Simulation summary

crystal, system, functional, remark, dopant formation energy with rutile TiO2 as source and monoclinic HfO2 as sink [eV per Ti], magnitude of the doping-induced change in the vacuum-level step [eV]
"antipolar o-HfO2 (001) film (Pbca, freestanding, 6 cation layers thick)", "indexed to 10.0 Å × 5.2 Å × 5.0 Å, uncovered surfaces, 1 Ti for Hf per 52 Å² of cell area, dopants mid-slab", r2SCAN on r2SCAN+rVV10 geometries, not checked against measurements, 0.332, 0.20